Simulation summary

With r²SCAN, we obtain for IrCu2 (space group P-3m1) (remark: doubtful: it includes the strain energy of another functional's geometry) an energy of formation of 0.06 eV/atom.

Calculations on Ge2SSe (space group R-3m, #166) with LDA yield an energy of formation of -0.35 eV/atom.

With r²SCAN, we obtain for GeHfO4 (space group F-43m) (remark: doubtful: it includes the strain energy of another functional's geometry) an energy of formation of -2.64 eV/atom.

With SevenNet-l3i5 (machine-learned potential), we obtain for EuBi3 (space group P4/mmm, #123) an energy of formation of -0.48 eV/atom.